Calculated properties

Within PBEsol on HSE06 geometries, a complex of scandium replacing aluminum and lithium replacing aluminum in AlN (aluminum nitride) (charge +1, spin 3/2, about Cs symmetry, nucleus: Al with 4 N at 1.85 to 1.91 Å, 1.91 Å from the atom with the most spin, mean of 2 alike) (remark: the isotropic part lacks core polarization) is found to have an a_iso(²⁷Al) of -6.65 MHz and a ²⁷Al anisotropic hyperfine constant b (A∥ = a + 2b) of 0.39 MHz.